Simulation summary

| formula | symmetry | theory | result |
|---|---|---|---|
| Zr-Mn-Ga-Sn compound ZrMn₆GaSn₅ | No. 187 | DFT (r2SCAN) | magnitude of the Mn quadrupole coupling constant 28.8 MHz; highest pure quadrupole resonance frequency of manganese 8.21 MHz; principal EFG component V_zz at the Ga site -7.10 ×10²¹ V/m²; η_Q(Ga) 0.50; magnitude of the Ga quadrupole coupling constant 29.4 MHz; highest pure quadrupole resonance frequency of gallium 15.3 MHz |
| calcium gallium oxide (Ca₆Ga₂O) | No. 14 | DFT (r2SCAN) | magnitude of the O quadrupole coupling constant 0.297 MHz; highest pure quadrupole resonance frequency of oxygen 0.083 MHz |